First-principles data

compound & system & method & remark & result \\
\hline
pristine TiN(100) & reaction C5H7O2* + H2 → Hacac + H* at a full inhibitor layer of acetylacetone (enol) (bound by Hacac → C5H7O2* + ½ H2; 3.4 per nm²), surface cell area 1.78 nm², p = 10 Pa & transition-state theory on optB88-vdW//r²SCAN+rVV10 & r2SCAN+rVV10 missed its lab check on layers' densities and losses & log10(r_net / s⁻¹) per site at 150 °C, competing reactions neglected -17.9; log10(r_net / s⁻¹) per site at 250 °C, competing reactions neglected -12.8; log10(r_net / s⁻¹) per site at 350 °C, competing reactions neglected -9.3; log10(r_net / s⁻¹) per site at 450 °C, competing reactions neglected -7.1 \\
OH-terminated amorphous SiO2 (4.1 OH nm⁻²) & reaction O-H* + MoO2Cl2 → O-MoO2Cl* + HCl at a full inhibitor layer of CF3COOH (bound by CF3COOH + OH* → C2O2F3* + H2O; 3.4 per nm²), less one molecule per cell,, surface cell area 1.45 nm², p = 10 Pa & transition-state theory on rev-vdW-DF2//r²SCAN+rVV10 & not checked against measurements; one patch of a glass that a learned potential made; the slab has a lower form; with estimated vibrations & log10(r_net / s⁻¹) per site at 250 °C, competing reactions neglected -6.1; log10(r_net / s⁻¹) per site at 400 °C, competing reactions neglected -5.0; log10(r_net / s⁻¹) per site at 550 °C, competing reactions neglected -4.3 \\
a-Si3N4 with an areal density of 4.3 per nm² for NH2 and 4.3 per nm² for NH & reaction [C2H4S2]H* + HfCl4 → [C2H4S2]HfCl3* + HCl at a full inhibitor layer of 1,2-ethanedithiol (bound by ethanedithiol + NH2* → C2H5S2* + NH3; 3.4 per nm²), less one molecule per cell,, surface cell area 1.16 nm², p = 10 Pa & transition-state theory on rev-vdW-DF2//r²SCAN+rVV10 & not checked against measurements; a lower path may exist; its edge-sharing tetrahedra may be unusually reactive; one patch of a glass that a learned potential made; the reference layer relaxed to a lower form; the slab has a lower form; with estimated vibrations & log10(r_net / s⁻¹) per site at 150 °C, competing reactions neglected -4.3; log10(r_net / s⁻¹) per site at 250 °C, competing reactions neglected -3.5; log10(r_net / s⁻¹) per site at 350 °C, competing reactions neglected -3.0 \\
bare W(110) slab & reaction Mo(NtBu)2(NMe2)2 → Mo(NtBu)2(NMe2)* + NMe2* (Mo(NtBu)2(NMe2)2 = bis(tert-butylimido)bis(dimethylamido)molybdenum) at a full inhibitor layer of acetic acid (bound by AcOH → C2H3O2* + ½ H2; 7.4 per nm²), surface cell area 1.48 nm², p = 10 Pa & transition-state theory on rev-vdW-DF2//r²SCAN+rVV10 & not checked against measurements; from a constrained structure, not a true saddle; the final products' energy is unknown; the inhibitors move aside, over an unknown barrier; with estimated vibrations & log10(r_net / s⁻¹) per site at 150 °C, competing reactions neglected -89.4; log10(r_net / s⁻¹) per site at 250 °C, competing reactions neglected -73.6; log10(r_net / s⁻¹) per site at 350 °C, competing reactions neglected -62.8 \\